DFT results

rhombohedral TaNiSi (10-11) (R-3m), thickness t = 13.2 Å | HSEsol (remark: doubtful: it includes the strain energy of another functional's geometry) | surface formation energy: 2.63 J/m^2
VPd3Cu2 (P4/mmm), (101) surface, 13.2 Å film | DFT-LDA (remark: doubtful: it includes the strain energy of another functional's geometry) | surface formation energy: 2.42 J/m^2
tetragonal Al2BP2As (1 0 0) (I-4m2), thickness t = 5.5 Å | DFT (r2SCAN) | surface formation energy: 0.99 J/m^2
rhombohedral Ni2Se3 (10-11) (R-3c), thickness t = 7.5 Å | DFT (r2SCAN) | surface formation energy: 0.66 J/m^2